Computed values

r2SCAN+rVV10 on rev-vdW-DF2 geometries gives an ordered monolayer of the amine C12H27N (R-NH2 → RNH2*, R = dodecyl) on bare Co(0001) (3.81 molecules per nm², 1 per cell) (remark: not checked against measurements; uncertain by about 0.2 μB) a change in the ferromagnetic slab's spin moment on coating of -0.1 μB per molecule.